DFT results

With r2SCAN+U, we obtain for monoclinic V₃(PO₄)₂ (vanadium(II) phosphate) (P2₁/c) a modulus of elasticity in shear of 53 GPa and a Young's modulus E of 134 GPa.

Calculations on a tetragonal Pb₁₅PdS₃₂(001) slab (I4) with r²SCAN yield a γ_surf of 0.31 J/m².

With HSE06+D3, we obtain for rhombohedral BAs (boron monoarsenide) (R3m) a net spin moment of 0.00 μB/atom.

With r²SCAN, we obtain for Bi2CdO6 (P-31m) an incompressibility of 108 GPa.

Calculations on an orthorhombic ZrSb(111) slab (Cmcm) with r²SCAN yield a γ_surf of 0.65 J/m².

Calculations on ScCoC2 (Amm2) with r²SCAN yield a formation energy of -0.35 eV/atom.

With GGA-PBEsol, we obtain for orthorhombic BeAl₂SiO₆ (Pna2₁) (compare: mixture) a GGA-PBEsol atomic volume of 8.13 Å³ per atom and an energy of formation ΔEf (GGA-PBEsol) of -2.952 eV/atom.

With r²SCAN, we obtain for tetragonal Mg₃Cu₂ (P4₂/mnm) an incompressibility of 67 GPa.

With r²SCAN, we obtain for orthorhombic Cu₈SnS₆ (Pmn2₁) a calculated band gap of 0.42 eV.

With r2SCAN+rVV10, we obtain for a tetragonal CsAg₂VO₄(101) slab (I-42m) (against: CdTe) (remark: about 1.4 eV more on a face of like energy) an ionization potential (semilocal DFT) of 3.97 eV and a depth of the conduction band minimum below the vacuum level in semilocal DFT of 2.06 eV.

Calculations on P_S in orthorhombic MgBe₂S₃ (Cmc2₁) with the study of a defect (r2SCAN, along one configuration coordinate) yield a room-temperature linewidth of the acceptor emission band of 0.45 eV and a defect electron-phonon coupling strength (Huang-Rhys S) of 9.0.

With GGA-PBEsol, we obtain for a tetragonal Ba₄La₂Cu₅TaO₁₄(001) slab (P4/mbm) a γ_surf of 1.24 J/m².

With r2SCAN+U+rVV10, we obtain for trigonal Co₂TaSbO₆ (P-3) a mass density of 6.63 g cm⁻³ and a decomposition energy ΔEd (compound minus competing phases) of 29 meV atom⁻¹.

In experiments on Zn2SiO4 (willemite, R-3), the density is 4 g/cm³ (specific gravity of mineral). With r2SCAN+rVV10, we obtain for tetragonal Zn₂SiO₄ (zinc orthosilicate) (I-42d) a mass density of 4.70 g cm⁻³, a decomposition energy ΔEd (compound minus competing phases) of -19 meV atom⁻¹ and a cohesive energy of 5.05 eV/atom.

Calculations on triclinic Cr₄O₅F₂ (P-1) with r2SCAN+U+rVV10 yield a V/N of 10.4 Å³ per atom.

Calculations on cubic WCo₂Zn (Fm-3m) with r²SCAN yield a mass density of 12.38 g cm⁻³, a decomposition energy ΔEd (compound minus competing phases) of 67 meV atom⁻¹, a cohesive energy of 4.67 eV/atom and a N(EF) of 0.21 per eV per atom.

With r²SCAN, we obtain for an orthorhombic Y₂Ru₂Sn(101) slab (Immm) a γ_surf of 1.48 J/m².

Calculations on hexagonal ScAl₃C₃ (P6₃/mmc) with r²SCAN yield a formation energy of -0.49 eV/atom.

With the study of a defect (r2SCAN, against HSE06's band edges), we obtain for Hᵢ in rhombohedral LiInO₂ (lithium indate) (R-3m) an energy of formation of the defect with the Fermi energy at the gap centre, in the growth limit that favours it of -0.20 eV.

Calculations on monoclinic HgZn₃Be₈Se₁₂ (Cm) with evGW0 yield a calculated band gap of 3.60 eV.

Calculations on orthorhombic NaP (sodium monophosphide) (P2₁2₁2₁) with r2SCAN, with faces that a learned potential relaxed and DFT didn't yield an energy of formation of a 5 nm nanocrystal based on surface slabs optimised with an ML potential instead of DFT of -0.434 eV/atom.

With r²SCAN, we obtain for cubic CsInF₃ (Fm-3m) a formation energy of -2.73 eV/atom.

Calculations on triclinic Nb₂Se₃S₃ (P-1) with HSE06 yield a calculated band gap of 0.72 eV.

With HSE06, we obtain for Li2Mg3ZrO6 (C2/m) a net spin moment of 0.00 μB/atom.